Simulation summary

Cu2HgSnTeS3 (#8) by r2SCAN → mean phonon frequency (Cu) 109 cm-1, mean phonon frequency (Hg) 57 cm-1, mean phonon frequency (Sn) 134 cm-1, mean phonon frequency (Te) 119 cm-1, mean phonon frequency (S) 242 cm-1
AgGaCr4Se8 (#216) by r2SCAN → mean phonon frequency (Ag) 99 cm-1, mean phonon frequency (Ga) 159 cm-1, mean phonon frequency (Cr) 223 cm-1, mean phonon frequency (Se) 159 cm-1
EuFe2As2 (#139) by r2SCAN → mean phonon frequency 155 cm-1, Debye temperature of the mean phonon frequency 298 K, widest phonon gap 0 cm-1, zero point energy 28.8 meV/atom, isochoric specific heat at 298 K 0.285 J/(g K)
ScGaAl2S6 (C2/c) by r2SCAN → mean phonon frequency (Sc) 205 cm-1, mean phonon frequency (Ga) 125 cm-1, mean phonon frequency (Al) 324 cm-1, mean phonon frequency (S) 247 cm-1
Mg14CdZnO16 (#123) by r2SCAN → mean phonon frequency (Mg) 336 cm-1, mean phonon frequency (Cd) 174 cm-1, mean phonon frequency (Zn) 183 cm-1, mean phonon frequency (O) 431 cm-1
SrTi2O5 (#63) by r2SCAN → mean phonon frequency (Sr) 139 cm-1, mean phonon frequency (Ti) 289 cm-1, mean phonon frequency (O) 421 cm-1
ZrTi3N (Pm-3m) by r2SCAN → mean phonon frequency (Zr) 161 cm-1, mean phonon frequency (Ti) 210 cm-1, mean phonon frequency (N) 478 cm-1
YP5O14 (C2/c) by r2SCAN → mean phonon frequency (Y) 185 cm-1, mean phonon frequency (P) 641 cm-1, mean phonon frequency (O) 536 cm-1
Na3Rh(NO2)6 (#166) by r2SCAN → mean phonon frequency (Na) 173 cm-1, mean phonon frequency (Rh) 237 cm-1, mean phonon frequency (N) 827 cm-1, mean phonon frequency (O) 461 cm-1
Rb2CaP2O6 (#166) by r2SCAN → mean phonon frequency (Rb) 88 cm-1, mean phonon frequency (Ca) 228 cm-1, mean phonon frequency (P) 602 cm-1, mean phonon frequency (O) 454 cm-1
RuIr3O8 (#71) by r2SCAN → mean phonon frequency (Ru) 272 cm-1, mean phonon frequency (Ir) 211 cm-1, mean phonon frequency (O) 543 cm-1
TaSbO5 (#15) by r2SCAN → mean phonon frequency (Ta) 177 cm-1, mean phonon frequency (Sb) 260 cm-1, mean phonon frequency (O) 471 cm-1
ZnInAsSe (#160) by r2SCAN+rVV10 → mean phonon frequency (Zn) 133 cm-1, mean phonon frequency (In) 129 cm-1, mean phonon frequency (As) 183 cm-1, mean phonon frequency (Se) 144 cm-1
CuCo2(AsO4)2 (#2) by r2SCAN+U → mean phonon frequency (Cu) 207 cm-1, mean phonon frequency (Co) 201 cm-1, mean phonon frequency (As) 327 cm-1, mean phonon frequency (O) 471 cm-1
GaAlS3 (#9) by r2SCAN → mean phonon frequency (Ga) 179 cm-1, mean phonon frequency (Al) 326 cm-1, mean phonon frequency (S) 260 cm-1
BaY2Si2O7F2 (#2) by r2SCAN → mean phonon frequency (Ba) 105 cm-1, mean phonon frequency (Y) 192 cm-1, mean phonon frequency (Si) 590 cm-1, mean phonon frequency (O) 486 cm-1, mean phonon frequency (F) 261 cm-1